Computed values

1. manganese vanadium oxide Mn2V3O8 in Pca21, orthorhombic: r2SCAN+U+rVV10 mass density 4.55 g cm⁻³, E_compound − E_competing phases 35 meV/atom
2. intermetallic CaNi4In6 in I-42m, tetragonal: r²SCAN mass density 7.57 g cm⁻³, E_compound − E_competing phases 20 meV/atom, E_coh 3.49 eV atom⁻¹, D(EF) 0.50 per eV per atom
3. potassium beryllium arsenide K4BeAs2 in R-3m, rhombohedral: r²SCAN mass density 2.18 g cm⁻³, E_compound − E_competing phases -57 meV/atom, E_coh 2.41 eV atom⁻¹
4. iron cobalt germanide Fe5Co6Ge in Immm, orthorhombic: r²SCAN mass density 8.46 g cm⁻³, E_compound − E_competing phases 5 meV/atom, E_coh 4.84 eV atom⁻¹, D(EF) 0.26 per eV per atom
5. magnesium beryllium selenide MgBe2Se3 in Cc, monoclinic: r²SCAN mass density 3.88 g cm⁻³, E_compound − E_competing phases 51 meV/atom, E_coh 3.88 eV atom⁻¹
6. yttrium copper germanide Y2CuGe4 in Amm2, orthorhombic: r2SCAN+rVV10 mass density 6.51 g cm⁻³, E_compound − E_competing phases 20 meV/atom, E_coh 4.80 eV atom⁻¹, D(EF) 0.28 per eV per atom
7. InAgSeS in I212121, orthorhombic: r2SCAN+rVV10 mass density 5.37 g cm⁻³, E_compound − E_competing phases 5 meV/atom, E_coh 3.42 eV atom⁻¹
8. copper manganese vanadium oxide CuMnVO4 in Cmcm, orthorhombic: r2SCAN+U+rVV10 mass density 4.82 g cm⁻³, E_compound − E_competing phases -2 meV/atom
9. SnZnCu2Te3Se in Cm, monoclinic: r2SCAN+rVV10 mass density 5.99 g cm⁻³, E_compound − E_competing phases 42 meV/atom, E_coh 3.24 eV atom⁻¹, D(EF) 0.02 per eV per atom
10. cesium silver tantalum sulfide Cs2AgTaS4 in Fddd, orthorhombic: r2SCAN+rVV10 mass density 4.46 g cm⁻³, E_compound − E_competing phases -13 meV/atom, E_coh 4.43 eV atom⁻¹
11. indium tellurate (In2TeO6) in P321, trigonal: r²SCAN mass density 6.76 g cm⁻³, E_compound − E_competing phases -96 meV/atom, E_coh 4.26 eV atom⁻¹
12. intermetallic ErMnAl in Imma, orthorhombic: r²SCAN mass density 7.09 g cm⁻³, E_compound − E_competing phases -17 meV/atom, D(EF) 0.77 per eV per atom
13. 3R β-copper(I) thiocyanate in R3m, rhombohedral: r2SCAN+rVV10 mass density 3.04 g cm⁻³, E_compound − E_competing phases 302 meV/atom, E_coh 4.78 eV atom⁻¹; vs experimental value: CuSCN (phase not stated): density 2.846 g/cm³
14. palladium silver antimonide Pd6Ag3Sb in P21/m, monoclinic: r²SCAN mass density 11.07 g cm⁻³, E_compound − E_competing phases 18 meV/atom, E_coh 3.78 eV atom⁻¹, D(EF) 0.32 per eV per atom
15. intermetallic CsGa7 in R-3m, rhombohedral: r²SCAN mass density 5.60 g cm⁻³, E_compound − E_competing phases -45 meV/atom, E_coh 2.73 eV atom⁻¹, D(EF) 0.20 per eV per atom
16. chalcopyrite CuTlS2: r2SCAN+rVV10 mass density 6.28 g cm⁻³, E_compound − E_competing phases 3 meV/atom, E_coh 3.47 eV atom⁻¹, D(EF) 0.02 per eV per atom; vs experimental value: density 6.32 g/cm³ (chalcopyrite)
17. molybdenum(III) oxide (Mo2O3) in C2/m, monoclinic: r²SCAN mass density 7.30 g cm⁻³, E_compound − E_competing phases 126 meV/atom, E_coh 5.73 eV atom⁻¹, D(EF) 0.23 per eV per atom
18. Sb2Cl7F3 in C2, monoclinic: r2SCAN+D4 mass density 2.87 g cm⁻³, E_compound − E_competing phases 5 meV/atom
19. potassium lithium telluride KLiTe in P4/nmm, tetragonal: rev-vdW-DF2 mass density 3.26 g cm⁻³, E_compound − E_competing phases -61 meV/atom
20. cadmium indium sulfide (CdIn2S4) in Fd-3m, cubic: r2SCAN+rVV10 mass density 4.86 g cm⁻³, E_compound − E_competing phases -43 meV/atom, E_coh 3.51 eV atom⁻¹; vs experimental value: density 5 g/cm³
21. aluminum antimonide (AlSb): r2SCAN+rVV10 mass density 4.23 g cm⁻³, E_compound − E_competing phases -238 meV/atom, E_coh 3.51 eV atom⁻¹; vs experimental value: density 4.26 g/cm³ (300 K), cohesive energy 160 kcal/mol, or 3.47 eV per atom
22. Nb3O in R-3c: r²SCAN mass density 8.22 g cm⁻³, E_compound − E_competing phases 142 meV/atom, E_coh 6.50 eV atom⁻¹, D(EF) 0.62 per eV per atom
23. BiSc3B4O12 in R3, rhombohedral: r²SCAN mass density 4.37 g cm⁻³, E_compound − E_competing phases 0 meV/atom, E_coh 6.61 eV atom⁻¹
24. Ca3Si2P4 in P21/c, monoclinic: r2SCAN+rVV10 mass density 2.56 g cm⁻³, E_compound − E_competing phases -69 meV/atom, E_coh 4.43 eV atom⁻¹